Calculated properties

DFT-r2SCAN predicts that the (100) surface of SiC (space group F-43m) (19.6 Å slab, cut between atomic planes 1.09 Å apart, with Si outermost on one side and C on the other, reconstructed in a cell of 4.35 × 4.35 Å) (remark: may depend on the slab's thickness; may be a surface state) has an IP (Si termination) of 5.59 eV and an IP (C termination) of 5.70 eV.